Simulation summary

formula, space group, case, method, remark, result
nitrate of soda (NaNO3), No. 11, (1 2 0) slab, r2SCAN+rVV10, perhaps lowered by a distortion, surface energy 0.29 J/m2
Mg6PtO8, Cmcm, (120) surface, r2SCAN meta-GGA, -, surface energy 1.26 J/m2
CaSrBN2Cl, No. 62, -, r2SCAN meta-GGA, -, density 3.05 g/cm³; energy above competing phases 12 meV/atom; cohesive energy 5.21 eV/atom
Al3CuLu2 (0001), No. 166, -, r2SCAN meta-GGA, -, surface energy 1.65 J/m2
SnCr2F8, No. 13, -, HSE06 hybrid DFT, -, computed least direct gap 4.29 eV
ordered BaTe0.5Se0.5, No. 166, "neutral vacant Se site, selenium chemical potential at its upper limit", r2SCAN+rVV10, -, formation energy 4.98 eV
Co2Ta5O14, P42/mnm, -, r2SCAN meta-GGA, -, volume 11.5 Å³/atom
Cr2Mn4Sr3Ba3O18, No. 150, -, HSE06 hybrid DFT, -, computed least direct gap 0.57 eV
CuRh2O4, I41/amd, (001) surface, r2SCAN meta-GGA, -, surface energy 1.28 J/m2
zinc metatitanate (ZnTiO3), No. 74, -, r2SCAN meta-GGA, -, bulk modulus 161 GPa
michenerite (PdBiTe), -, -, r2SCAN meta-GGA, -, formation energy -0.35 eV/atom
Ru3Pt2CdO12, No. 65, -, r2SCAN meta-GGA, -, shear modulus 78 GPa; Young's modulus 209 GPa